Computed values

[TASK] near-interface W_Ga plus H in an a-Al2O3/a-InGaZnO4 stack, 0.5 Å deep in a-InGaZnO4, measured from interface 1 (remark: one site in one model; one charge is only metastable; the glass itself may hold the carrier; the passivant doesn't stay bonded at the defect; includes a wider rearrangement of the stack; the same calculation in HSE06 missed its lab check): transition level above valence band of amorphous InGaZnO4 (+4/+3) = 3.38 eV
[hybrid DFT (HSE06)] H interstitial near the amorphous HfO2/amorphous InGaZnO4 interface, amorphous HfO2 layer, 5.6 Å away from interface 2, bonded to 1 oxygen when the charge is +1 and to 2 hafnium when it is -1 (remark: one site in one model; one charge is only metastable; this method missed its lab check): transition level above valence band of amorphous InGaZnO4 (+1/-1) = 3.72 eV, transition level below conduction band of amorphous InGaZnO4 (+1/-1) = -1.09 eV, transition level above valence band of amorphous HfO2 (+1/-1) = 3.33 eV, transition level below conduction band of amorphous HfO2 (+1/-1) = 2.22 eV
[HISS] vacant O site with 2 of the surrounding O atoms replaced by 2 N near the SiO2/InGaZnO4 interface (both amorphous, model 2), 6.6 Å deep in a-InGaZnO4, measured from interface 1 (remark: one site in one model; the glass itself may hold the carrier; the defect moves or rebonds away from this site; includes a wider rearrangement of the stack; an unsure charge correction; the same calculation in HSE06 missed its lab check): transition level above valence band of amorphous InGaZnO4 (+4/+2) = 2.56 eV